According to HSE, BeZn4SSe4 [R3m] has a computed band gap of 2.74 eV.